SevenNet-l3i5 (machine-learned potential) gives ZrNiCuSi2 in I-4m2 a V/N of 14.2 A^3/atom.